First-principles data

wurtzite AlN [P63mc], substitutional hafnium on the aluminum site neighboring an aluminum monovacancy (HfAl–VAl), charge -1, spin 1/2, about C1 symmetry, nucleus: N with 3 Al at 1.87 to 1.89 Å, with the most spin by DD-PBE0 on HSE06 geometries → isotropic ¹⁴N hyperfine coupling a 28.6 MHz, axial ¹⁴N hyperfine coupling b (A∥ = a + 2b) 37.7 MHz, quadrupole coupling eQVzz/h of ¹⁴N 5.53 MHz, net spin on the atom (in its Voronoi cell) 0.835 electrons
T-phase (P42/nmc) ZrO2 (101) film with 6 layers of metal ions and vacuum on both sides, indexing cell 3.6 Å × 3.6 Å × 5.2 Å, H2O uptake of 2 per 45 Å² per side by one-shot HSE06 on r2SCAN+rVV10 orbitals and geometries (remark: this method missed its lab check; sensitive to the arrangement of H; the k-mesh can miss a band edge) → ionisation energy (from the bulk band edge, mean of both faces) 7.69 eV
BH3 on Rh(111) precovered with C5HF6O2 (hfac) at 1.3 per nm², 1.57 nm² cell, hfac: hexafluoroacetylacetonate by r2SCAN+rVV10//rev-vdW-DF2 (remark: the same calculation in rev-vdW-DF2 missed its lab check on clean surfaces; the slab's lower magnetic state isn't used; the clean surface's cell may differ in width) → change in adsorption energy from the clean surface (positive if weaker) -0.01 eV
aqueous cleavage of the In-O bond of In(OH)2(H2O)-OSn(OH)3 (a cluster model of an oxide of In, Ga, Zn or Sn, such as IGZO or ITO) by H2O2 (keeping its O-O bond), 3 additional explicit water molecules, 1 M etchant, pathway in which the metal first binds the incoming group by ωB97M-V/C-PCM//B3LYP-D4 (remark: this method missed its lab check; includes the metal's uptake of water; the metal may hold too few waters; forms with a further bridge, which can be much lower, were left out) → Gibbs energy of the reactant complex relative to the separated reactants (25 °C) -102.4 kJ/mol, Gibbs energy of the intermediate relative to the separated reactants (with the bond whole and a new group other than water on the metal, 25 °C) -101.9 kJ/mol, Gibbs energy of the second transition state relative to the separated reactants (In-O breaks, 25 °C) -52.7 kJ/mol, Gibbs energy of the product complex relative to the separated reactants (25 °C) -60.2 kJ/mol